Simulation summary

crystal; system; method; Rh 3d5/2 BE (vs. E_F, one-point calibration to experiment) [eV]; binding energy offset of the rhodium 3d5/2 photoemission peak from the substrate's own peak [eV]
clean Rh(111); "surface Rh atom (bonded to 9 Rh, and to N of the adsorbate; 0.1 Å above the adsorbate-free surface's top heavy atom; one of 3 alike) beside intact adsorbed NO, 1.01 nm⁻² coverage"; RPBE ΔSCF on r2SCAN+rVV10 geometries; 306.99; -0.23